Simulation summary

a (021)-oriented SnIn₃I₅ surface [P2₁2₁2₁] was studied in r2SCAN+rVV10 (remark: perhaps lowered by a distortion), where its surface energy equals 0.2 J/m².
a (101)-oriented Sn₂AlNb₅ surface [I4/mcm] was studied in r2SCAN, where its surface energy equals 1.9 J/m².
Within r2SCAN+D4, a (01-15)-oriented Bi₈Te₃ surface [R-3m] is found to have a surface energy of 0.5 J/m².
Within PBEsol, a (100)-oriented rock-salt scandium monoselenide surface [Fm-3m] is found to have a surface energy of 0.5 J/m².
Within r2SCAN, the (001) surface of Ni3Cu13 [C2/m] (no spin) is found to have a surface energy of 1.7 J/m².
Within r2SCAN, a (001)-oriented CuBiTe₂ surface [Pnma] is found to have a surface energy of 0.1 J/m².
Within r2SCAN, a (101)-oriented V₃LaO₉ surface [P2₁/m] is found to have a surface energy of 0.5 J/m².
The (122) surface of SbSe2 [Cmc21] was studied in r2SCAN+rVV10, where its surface energy equals 0.4 J/m².
Within r2SCAN, a (201)-oriented ZrHf₂N₄ surface [Pnma] (remark: perhaps lowered by a distortion) is found to have a surface energy of 1.8 J/m².
Within r2SCAN+rVV10, a (110)-oriented silver thioarsenate surface [Pmn2₁] (remark: perhaps lowered by a distortion) is found to have a surface energy of 0.3 J/m².
Within r2SCAN+rVV10, a (010)-oriented CdMg₂Te₃ surface [Cc] is found to have a surface energy of 0.4 J/m².
a (101)-oriented TaTi₂La₂RbO₁₀ surface [P4mm] was studied in r2SCAN, where its surface energy equals 1.0 J/m².